| crystal | symmetry | system | functional | E_vac − E_VBM [eV] |
|---|---|---|---|---|
| Cd₅S₂Se₂Te(010) | #8 | 8.6 Å thick film | DFT (PBEsol) | 5.72 |
| Zn₅SSe₂Te₂(010) | #8 | 6.1 Å thick film | r2SCAN meta-GGA | 5.75 |
| LuYO₄(010) | #8 | 7.3 Å thick film | TM | 4.12 |
| CuCd₂InS₄(100) | #121 | 5.6 Å thick film | r2SCAN meta-GGA | 5.06 |